| Crystal | Theory | Site-to-nucleus distance of the largest interstitial site [Å] |
|---|---|---|
| the Σ59 (553)[1-10] symmetric tilt grain boundary in bcc W | r2SCAN | 2.18 |
| Σ3 (110) twist grain boundary in rock-salt TaC | r2SCAN | 2.49 |